Calculated properties

Calculations on the chromium molybdenum oxide Cr2MoO9 in Cmmm, no. 65 with DFT (PBEsol) yield a volume of 13 Å³ per atom.
With r²SCAN+rVV10, we obtain for SnWMoSe6 in P3m1 (remark: doubtful: it includes the strain energy of another functional's geometry) a formation energy of -0.3 eV per atom.
With rev-vdW-DF2, we obtain for CdCl2-type CoCl2 (remark: without LO-TO splitting) a highest zone-center phonon of 256 cm⁻¹.
Calculations on InAlPAs in Pmm2 (+3.6% shear strain between [100] and [010]) with DFT (PBEsol) yield a mean distance to the nearest neighbour of 2.485 Å, a shortest distance from P to its first shell of neighbours of 2.400 Å and a longest distance from P to its first shell of neighbours of 2.539 Å.
Calculations on ordered Ga0.5Al0.5P in R3m, no. 160 (applied [0001]–[1-100] shear of +2.4%) with DFT (PBEsol) yield a hole mass (harmonic mean over directions) of 0.281 m_e, an energy relative to the unstrained cell of 1.434 meV/atom and a shear stress of 0.927 GPa.
Calculations on the indium sulfide InS in P63/mmc, no. 194 (optimized from the NiAs prototype) with DFT (PBEsol) (remark: doubtful: it includes the strain energy of another functional's geometry) yield an energy relative to the P63/mmc structure of 109.2 meV/atom.
Calculations on the sodium antimonide NaSb in F-43m, no. 216 with r²SCAN+D4 (remark: doubtful: it includes the strain energy of another functional's geometry) yield an energy relative to the P21/c structure of 1046 meV/atom.
With r2SCAN meta-GGA, we obtain for FeB-type TiSi in Pnma (+3.6% biaxial strain in the (001) plane) an energy relative to the unstrained cell of 35.08 meV/atom and a mean in-plane stress, positive in tension of 10.03 GPa.
With HSE06@PBE, we obtain for Sn2OF2 in C2/m a calculated band gap of 3.2 eV.
Calculations on the gallium aluminum nitride GaAl2N3 in Immm, no. 71 (biaxially strained by +1% in the (001) plane) with DFT (PBE) yield a static dielectric constant of 32.
Calculations on the rubidium gold oxide RbAuO2 in Cmcm, no. 63 (biaxially strained by +2.4% in the (001) plane) with DFT-LDA yield a calculated band gap of 1.5 eV.
Calculations on a two-dimensional structure of C with GFN1-xTB (tight binding) (remark: without LO-TO splitting) yield a highest zone-center phonon of 1507 cm⁻¹.
Calculations on ordered PbS0.5Se0.5 in P21/m, no. 11 (+2.4% uniaxial deformation along [001], cell otherwise fixed) with DFT (PBE) (remark: doubtful) yield an electron effective mass of 0.15 electron masses.
Calculations on ordered Zr0.75Ti0.25S2 in Amm2, no. 38 (at 3 gigapascals) with optB88-vdW yield a volume of 20 Å³ per atom.
Calculations on Ge2Sc2O5 in P-3m1, no. 164 with DFT-LDA yield an electron effective mass of 0.64 electron masses.
With PET-OMat-S (machine-learned potential), we obtain for the Gd-Co-Ni compound GdCoNi4 in Cmmm, no. 65 (uniaxial strain ∥ [100]: +1%) an energy relative to the unstrained cell of 0.652 meV/atom and a uniaxial stress, positive in tension of 1.524 GPa.
Calculations on the Fe-Rh-Pd-Ni compound Fe2RhPd3Ni2 in Pmmm, no. 47 with MACE-MPA-0 (machine-learned potential) yield a shear modulus (Hill average) of 82.18 GPa and a Young's modulus (Hill average) of 213.8 GPa.
Calculations on BN in Fmm2, no. 42 (biaxially strained by +1.5% in the (010) plane) with HSE06@PBE yield a calculated band gap of 4.6 eV. In experiments on unstrained BN (hexagonal, P63/mmc), the band gap is 5.97 eV (single crystal).
Calculations on ordered Si0.125Ge0.875 in P-43m, no. 215 (biaxially strained by +1% in the (110) plane) with MACE-MPA-0 (machine-learned potential) yield a volume of 23 Å³ per atom.
With PW91, we obtain for Ti2N2O in Cmc21, no. 36 (remark: doubtful) a hole mass (harmonic mean over directions) of 2.019 m_e.
Calculations on GeSn2N4 in Pm, no. 6 with DFT (PBE) (remark: doubtful) yield a hole mass (harmonic mean over directions) of 2.002 m_e.
Calculations on MnFePd6 in P4/mmm (-1.5% biaxial strain in the (001) plane) with DFT (PBEsol) yield a density of states within about 0.2 eV of the Fermi level of 0.698 states/eV per atom, a spin polarisation near the Fermi level of -19.42 %, a largest spin moment on one atom of 3.786 μB, an energy relative to the unstrained cell of 4.613 meV/atom and a mean in-plane stress, positive in tension of -3.568 GPa.
With DFT (PBEsol), we obtain for KLaTi2O6 in Amm2 a lattice constant a of 7.797 Å, a lattice constant b of 5.494 Å, a lattice constant c of 5.495 Å, a density of 5.216 g/cm³ and a mean distance to the nearest neighbour of 2.076 Å.
Calculations on tetragonal FeTe in P4/nmm, no. 129 with rVV10 yield a lowest optical phonon at the zone centre (negative if imaginary) of 83.44 cm⁻¹.